DFT results

vdW-DF3-opt2 predicts that the neutral point defect Au_Bi in InAu2Bi [Pmmn, No. 59] (32-atom supercell, elemental reference states) (remark: doubtful: it includes the strain energy of another functional's geometry) has a defect formation energy of 0.53 eV.

GW (G₀W₀@HSE06) predicts that Li6SnSi2F18 [P3, No. 143] has a calculated VBM–CBM gap of 11.93 eV.